Calculated properties

reaction TiCpCl3(g) + 7 SiH2I2(g) → TiSi2(s) + CpH(g) + 7/2 SiI4(g) + 3/2 SiCl2(g) + 13/2 H2(g) / ωB97M(2) with measured sublimation enthalpies and rev-vdW-DF2's formation energy of the solid (remark: the same calculation in ωB97M-V missed its lab check) / reaction enthalpy ΔH at T = 298 K: 2.45 eV
reaction Rh(Me-amd)(CO)2(g) + O2(g) → Rh(s) + CH3NC(CH3)NCH2(g) + 2 CO2(g) + 1/2 H2(g), Me-amd: N,N'-dimethylacetamidinate / CCSD(T) with measured sublimation enthalpies / reaction enthalpy ΔH at T = 298 K: -4.21 eV
the reaction MoBr4(g) + 3 SiH3Cl(g) → MoSi2(s) + SiBr4(g) + 3 H2(g) + 3 HCl(g) / ωB97M(2) with measured sublimation enthalpies and rev-vdW-DF2's formation energy of the solid (remark: the same calculation in ωB97M-V missed its lab check) / reaction enthalpy ΔH at T = 298 K: -2.41 eV
reaction NiCp(NO)(g) + 11 O3(g) → Ni(s) + 5 CO2(g) + 3/2 H2(g) + NO(g) + 11 O2(g) + H2O(g) / ωB97M(2) with measured sublimation enthalpies (remark: the same calculation in ωB97M-V missed its lab check) / reaction enthalpy ΔH at T = 298 K: -43.02 eV
reaction Ni(iPr-dad)2(g) + AlH3(N(CH3)3)(g) → NiAl(s) + 2 iPr-dad(g) + N(CH3)3(g) + 3/2 H2(g), iPr-dad: 1,4-diisopropyl-1,4-diazabutadiene / ωB97M(2) with measured sublimation enthalpies and rev-vdW-DF2's formation energy of the solid (remark: the same calculation in ωB97M-V missed its lab check) / reaction enthalpy ΔH at T = 298 K: -0.59 eV
reaction Ir(hfac)(CO)2(g) + 1/2 SiH4(g) → Ir(s) + 1/2 SiH3OC(CF3)(CHC(CF3)(O))(g) + 1/2 Hhfac(g) + 2 CO(g), Hhfac: hexafluoroacetylacetone (enol), hfac: hexafluoroacetylacetonate / ωB97M-V with measured sublimation enthalpies (remark: this method missed its lab check) / reaction enthalpy ΔH at T = 298 K: 0.26 eV
reaction MoO2(acac)2(g) + 3/4 Al(CH3)3(g) → Mo(s) + 3/4 Al(acac)(CH3)2(g) + 1/2 CH2CCHCCH(g) + 9/2 HCHO(g), acac: acetylacetonate / CCSD(T) with measured sublimation enthalpies / reaction enthalpy ΔH at T = 298 K: 5.24 eV
the reaction CoCp(CO)2(g) + 12 N2O(g) → Co(s) + 7 CO2(g) + 5/2 H2(g) + 12 N2(g) / ωB97M(2) with measured sublimation enthalpies (remark: the same calculation in ωB97M-V missed its lab check) / reaction enthalpy ΔH at T = 298 K: -34.91 eV
W(CH3)6/N2H4 process for W, W(CH3)6(g) + 3 N2H4(g) → W(s) + 6 HCN(g) + 12 H2(g) / CCSD(T) with measured sublimation enthalpies / reaction enthalpy ΔH at T = 298 K: 2.46 eV
reaction ScCp2Cl(g) + 2 [AlI3]2(g) + 7 H2(g) → Al3Sc(s) + AlCl(g) + 2 CpH(g) + 12 HI(g) / CCSD(T) with measured sublimation enthalpies and rev-vdW-DF2's formation energy of the solid / reaction enthalpy ΔH at T = 298 K: 16.67 eV
reaction Cu(hfac)2(g) + 2 Al(CH3CH(CH2)CH3)3(g) → CuAl2(s) + 4/7 Hhfac(g) + 6/7 CF2CCHCCF(g) + 6 CH3C(CH2)CH3(g) + 20/7 CO(g) + 6 HF(g), Hhfac: hexafluoroacetylacetone (enol), hfac: hexafluoroacetylacetonate / ωB97M(2) with measured sublimation enthalpies and rev-vdW-DF2's formation energy of the solid (remark: the same calculation in ωB97M-V missed its lab check) / reaction enthalpy ΔH at T = 298 K: 6.20 eV
reaction Ru(CH2CHCH2)2(cod)(g) + 3 HCHO(g) → Ru(s) + 7 C2H2(g) + 3 CO(g) + 7 H2(g), cod: 1,5-cyclooctadiene / ωB97M-V with measured sublimation enthalpies (remark: this method missed its lab check) / reaction enthalpy ΔH at T = 298 K: 14.66 eV